DFT results

SrCa7Mn7TiO24 (space group R3m); r²SCAN+U; electric field gradient V$_{zz}$ at Sr 0.18 ×10²¹ V/m²; η$_{Q}$(Sr) 0.00; modulus of the strontium nuclear quadrupole coupling e²Qq/h 1.33 MHz; highest pure quadrupole resonance frequency of strontium 0.222 MHz; electric field gradient V$_{zz}$ at Ti 0.126 ×10²¹ V/m²; η$_{Q}$(Ti) 0.00
SrAg2Ga2 (space group P4/nmm); r²SCAN; electric field gradient V$_{zz}$ at Sr 1.22 ×10²¹ V/m²; η$_{Q}$(Sr) 0.00; modulus of the strontium nuclear quadrupole coupling e²Qq/h 8.99 MHz; highest pure quadrupole resonance frequency of strontium 1.50 MHz
Ba2SrCu2HgO6 (space group P4/mmm); r²SCAN+U; electric field gradient V$_{zz}$ at Ba 5.68 ×10²¹ V/m²; η$_{Q}$(Ba) 0.00; modulus of the barium nuclear quadrupole coupling e²Qq/h 32.4 MHz; highest pure quadrupole resonance frequency of barium 16.2 MHz; electric field gradient V$_{zz}$ at Sr -6.25 ×10²¹ V/m²; η$_{Q}$(Sr) 0.00
Ga$_{2}$Co$_{3}$Sc (space group #191); r²SCAN; electric field gradient V$_{zz}$ at Ga -10.6 ×10²¹ V/m²; η$_{Q}$(Ga) 0.81; modulus of the gallium nuclear quadrupole coupling e²Qq/h 43.9 MHz; highest pure quadrupole resonance frequency of gallium 24.2 MHz
NbIr (space group P21/m); r²SCAN; electric field gradient V$_{zz}$ at Nb -2.12 ×10²¹ V/m²; η$_{Q}$(Nb) 0.77; modulus of the niobium nuclear quadrupole coupling e²Qq/h 16.4 MHz; highest pure quadrupole resonance frequency of niobium 2.60 MHz
TlTaP$_{2}$O$_{8}$ (space group #12); r²SCAN; electric field gradient V$_{zz}$ at Tl -5.00 ×10²¹ V/m²; η$_{Q}$(Tl) 0.85; electric field gradient V$_{zz}$ at Ta -6.94 ×10²¹ V/m²; η$_{Q}$(Ta) 0.78; modulus of the tantalum nuclear quadrupole coupling e²Qq/h 532 MHz; highest pure quadrupole resonance frequency of tantalum 107 MHz
AcSeO$_{3}$Cl (space group #62); r²SCAN; electric field gradient V$_{zz}$ at Ac 16.5 ×10²¹ V/m²; η$_{Q}$(Ac) 0.88; electric field gradient V$_{zz}$ at Se -35.9 ×10²¹ V/m²; η$_{Q}$(Se) 0.15; electric field gradient V$_{zz}$ at Cl 3.04 ×10²¹ V/m²; η$_{Q}$(Cl) 0.38
BaLaPdSe3 (space group Cmcm); r²SCAN+rVV10; electric field gradient V$_{zz}$ at Ba -2.71 ×10²¹ V/m²; η$_{Q}$(Ba) 0.58; modulus of the barium nuclear quadrupole coupling e²Qq/h 15.5 MHz; highest pure quadrupole resonance frequency of barium 8.17 MHz; electric field gradient V$_{zz}$ at La 2.01 ×10²¹ V/m²; η$_{Q}$(La) 0.17
Al$_{3}$GaAu$_{2}$Ca$_{2}$ (space group #8); r²SCAN; electric field gradient V$_{zz}$ at Ga 2.99 ×10²¹ V/m²; η$_{Q}$(Ga) 0.74; modulus of the gallium nuclear quadrupole coupling e²Qq/h 12.4 MHz; highest pure quadrupole resonance frequency of gallium 6.71 MHz
InAgHf (space group #63); r²SCAN; electric field gradient V$_{zz}$ at Hf -7.29 ×10²¹ V/m²; η$_{Q}$(Hf) 0.43; modulus of the hafnium nuclear quadrupole coupling e²Qq/h 594 MHz; highest pure quadrupole resonance frequency of hafnium 125 MHz; electric field gradient V$_{zz}$ at Ag 3.76 ×10²¹ V/m²; η$_{Q}$(Ag) 0.13
AlTa$_{4}$C$_{2}$As (space group #187); r²SCAN; electric field gradient V$_{zz}$ at As -1.11 ×10²¹ V/m²; η$_{Q}$(As) 0.00; modulus of the arsenic nuclear quadrupole coupling e²Qq/h 8.38 MHz; highest pure quadrupole resonance frequency of arsenic 4.19 MHz
VNi6Ir2 (space group C2/m); r²SCAN; electric field gradient V$_{zz}$ at V 3.34 ×10²¹ V/m²; η$_{Q}$(V) 0.04; modulus of the vanadium nuclear quadrupole coupling e²Qq/h 4.20 MHz; highest pure quadrupole resonance frequency of vanadium 0.899 MHz
Pb$_{3}$O$_{2}$Br$_{2}$ (space group #62); r²SCAN+rVV10; electric field gradient V$_{zz}$ at O 2.27 ×10²¹ V/m²; η$_{Q}$(O) 0.78; modulus of the oxygen nuclear quadrupole coupling e²Qq/h 1.41 MHz; highest pure quadrupole resonance frequency of oxygen 0.386 MHz
CrCo5 (space group Amm2); r²SCAN; electric field gradient V$_{zz}$ at Cr -0.37 ×10²¹ V/m²; η$_{Q}$(Cr) 0.44; modulus of the chromium nuclear quadrupole coupling e²Qq/h 1.34 MHz; highest pure quadrupole resonance frequency of chromium 0.694 MHz
FeV$_{11}$B$_{8}$ (space group #10); r²SCAN; electric field gradient V$_{zz}$ at Fe 0.96 ×10²¹ V/m²; η$_{Q}$(Fe) 0.27
BiRhTe (space group P21/c); r²SCAN; electric field gradient V$_{zz}$ at Bi 69.7 ×10²¹ V/m²; η$_{Q}$(Bi) 0.12; modulus of the bismuth nuclear quadrupole coupling e²Qq/h 712 MHz; highest pure quadrupole resonance frequency of bismuth 118 MHz; electric field gradient V$_{zz}$ at Rh -1.41 ×10²¹ V/m²; η$_{Q}$(Rh) 0.44